Computed values

ordered InGa0.5Al0.5O3 in P-6m2, #187, Zn replacing Ga, 1 in 4
functional: GGA-PBE
remark: doubtful: it includes the strain energy of another functional's geometry
substitution energy: 2.50 eV

InGaZnO4 in R3m, Bi substituting for Zn, 1 in 4
functional: DFT-LDA
remark: doubtful: it includes the strain energy of another functional's geometry
substitution energy: 3.16 eV

Cd4HgTe5 in Imm2
functional: PET-OMat-S (machine-learned potential)
shear modulus (Hill average): 12.83 GPa
Young's modulus (Hill average): 34.17 GPa
Poisson's ratio (Hill average): 0.331
longitudinal speed of sound in a polycrystal: 2.945 km/s
transverse speed of sound in a polycrystal: 1.480 km/s
elastic Debye temperature: 148.9 K

ScSbSe2Te in R3m, #160, two-dimensional (2D) nanosheet, 2 layers
functional: optB88-vdW
cleavage energy: 0.45 J/m2

ordered Mg0.5Cd0.5Te in P3m1, #156, neutral Mg vacancy defect, 36-atom cell
functional: r²SCAN
remark: doubtful: the moment doesn't fit the electron count, so bands are partly filled on this k-mesh
net spin moment of the cell: 1.496 μB
largest spin moment on one atom: 0.172 μB

HfTa4C5 in R-3m, #166
functional: GGA-PBEsol
density of states within about 0.4 eV of the Fermi level: 0.283 states/eV per atom

ordered Sc0.6Ga0.2In0.2N in Fmm2, #42
functional: HSE03
calculated band gap: 1.32 eV

Ta3Nb4VC8 in Cm, #8
functional: GGA-PBEsol
volume: 11.1 Å³/atom